First-principles data

Formula  Case  Method  Remark  EB(Sn 3d5/2) (adsorbate-free surface E_vac = 0, calibrated to one experimental line) [eV]
α-cristobalite SiO2(101) with 2.4 OSiMe3 and 2.4 OH per nm²  Sn atom (in a molecule with no bond to the surface; bonded to 4 N) of intact adsorbed Sn(NMe2)4, coverage 0.61 per nm²  r²SCAN ΔSCF on r²SCAN+rVV10 geometries  its lab check passed, but had no case like this; one of several forms of this termination; its calibration, in a metal, may not carry over; at best metastable, as a reacted form is lower  491.21